First-principles data

At the HISS level, rhombohedral Cu3 Mn3 Se8 [R-3m, no. 166] shows a largest single-site spin moment (m_max) of 3.862 μB.
At the HSE06 level, orthorhombic Be1 Cd4 Te5 [Imm2, no. 44] shows a calculated direct gap Eg,dir of 1.792 eV.
According to r2SCAN, substitutional Nb on the K site (Nb_K) in cubic perovskite KTaO3 (1 in 8) (remark: doubtful: the moment doesn't fit the electron count, so bands are partly filled on this k-mesh) has a total spin moment per cell of 0.977 μB and a largest single-site spin moment (m_max) of 0.866 μB.
At the r2SCAN level, the trigonal Al6 Co1 Cu2 Rh1 (11-20) surface [P3m1, no. 156] (6.1 Å film) shows a vacuum work function of 4.69 eV.
At the r2SCAN level, the rhombohedral P1 Pt6 Y2 (0001) surface [R-3m, no. 166] (5.7 Å film) shows a vacuum work function of 4.88 eV.
According to HISS, the neutral O vacancy (V_O) (next to 1 Li) in trigonal Li1 Mo3 O8 Y1 [P3m1, no. 156] (26-atom cell) has a calculated widest DOS gap near the Fermi level EF of 2.187 eV and a calculated E_LUMO − E_HOMO of 2.187 eV.
At the HSE06 level, Cd substituting for Ga (site 2 of 2) in In2Ga3AlAs6 [P-4m2] (1 in 6) shows a calculated widest DOS gap near the Fermi level EF of 0.782 eV and a calculated E_LUMO − E_HOMO of 0.000 eV.
At the PET-OMat-S (machine-learned potential) level, the neutral S vacancy (V_S) (site 1 of 2) in rhombohedral Al1 Ga1 S3 [R32, no. 155] (70-atom cell, from the pure elements) shows an E_form of 1.92 eV.
At the r2SCAN-L level, substitutional Au on the Mn site (Au_Mn) in orthorhombic H1 Mn1 Ni1 O3 [Cmc21, no. 36] (1 in 4) (remark: doubtful: it includes the strain energy of another functional's geometry) shows an energy of substitution of 4.70 eV.
According to PBEsol, hexagonal Al3 Cu1 Ti2 [P63/mmc, no. 194] has a polycrystalline transverse sound velocity of 4.587 km/s and a Debye characteristic temperature from elastic data of 613.3 K.
According to PBEsol, substitutional Pb on the Bi site (Pb_Bi) (next to 1 Bi, 6 Ca and 1 Zn) in triclinic Bi3 Ca2 Zn2 [P-1, no. 2] (1 in 12) has a density of states within about 0.4 eV of the Fermi energy of 0.196 states/eV per atom.
At the LDA level, the neutral N vacancy (V_N) in orthorhombic N2 Zr3 [Immm, no. 71] (35-atom cell, Zr-rich) (remark: doubtful: it includes the strain energy of another functional's geometry) shows an E_form of 0.29 eV.